Calculated properties

Crystal & Theory & Remark & Valence offset (film less substrate) [eV] & Conduction offset (film less substrate) [eV] \\
\hline
Si (111) covered by Xe (111), fit 2 & r2SCAN+rVV10 with HSE06 band edges & - & -2.90 & 2.95 \\
monoclinic Ga2O3 (100) covered by CuAlSe2 (101) & r2SCAN+rVV10 with HSE06 band edges & - & 3.35 & 1.49 \\
Sb2Te2Se (0001) covered by BaB2O4 (11-20) & r2SCAN+rVV10 with HSE06 band edges & - & -2.53 & 3.98 \\
R-3m KErS2(10-14) on P212121 BeO2H2(011) & r2SCAN+rVV10 with HSE06 band edges & 4f levels left out & 2.49 & -1.91 \\
Pnma GdAlO3(001) on I-42d CuGaS2(110), fit 2 & r2SCAN+rVV10 with HSE06 band edges & 4f levels left out & -2.47 & 2.18 \\
cubic ZnS (110) covered by CeO2 (110) & r2SCAN+rVV10 with HSE06 band edges & - & -1.83 & -1.75 \\
Pm-3m K3OI(100) on P63mc ZnO(10-10) & r2SCAN+rVV10 with HSE06 band edges & - & 1.37 & 1.21 \\
Ima2 Ba2In2O5(100) on I41/amd Mg2NF(001) & r2SCAN+rVV10 with HSE06 band edges & - & 0.340 & -1.15 \\